First-principles data

crystal & symmetry & system & method & remark & result \\
\hline
cubic Cu & Fm-3m & freestanding nanowire (growth direction [110], diameter 0.76 nm), temperature 300 K, axial current flow, 10 atoms in the 1D unit cell & PBEsol on rescaled r2SCAN geometries & not checked against measurements & ballistic conductance G$_b$ with E$_F$ shifted by -0.2 eV 7.96 G₀; ballistic conductance G$_b$ with E$_F$ shifted by -0.1 eV 8.00 G₀; ballistic conductance G$_b$ with E$_F$ shifted by +0.1 eV 7.99 G₀; ballistic conductance G$_b$ with E$_F$ shifted by +0.2 eV 7.85 G₀ \\
tetragonal NbP & I4$_1$md & freestanding nanowire (growth direction [110], diameter 1.25 nm), 36 atoms per unit cell, composition Nb$_{18}$P$_{18}$, T = 300 K, transport along the wire axis & PBEsol on rescaled r2SCAN geometries & not checked against measurements; partly reconstructed from the ideal cut; functionals differ widely on its moments; its moments gain little, and may vanish with more k-points; the k-mesh may miscount a channel & conductance in the ballistic limit 2.63 G₀; Sharvin conductance per unit area 0.170 ×10¹⁵ S/m²; Sharvin conductance per unit area relative to the bulk value 2.36; conductivity ratio σ/σ$_{bulk}$ assuming equal, constant relaxation times 0.613 \\